Computed values

Mo₆NbTaTi (Fmm2), (110) surface plane, 8.6 Å thick film; HSE12s; calculated electronic band gap 0.00 eV
InZnAsSe (R3m); HISS; electron effective mass 0.09 m₀